bare Co(0001) slab, surface Co atom (bonded to 9 Co, and to Cl of the adsorbate; level with the adsorbate-free surface's top heavy atom; one of 3 alike) beside the adsorbed product of the step SiCl4 → SiCl3* + Cl*, coverage 1.19 × 10¹⁴ cm⁻² by r2SCAN on r2SCAN+rVV10 geometries (remark: the product may have lower forms) => Bader charge of Co (ground state) 0.14 e, Bader charge of Co (with the core hole, counting its charge) 0.01 e, local spin moment of Co (ground state) 1.86 μB, local spin moment of Co (with the core hole) 0.52 μB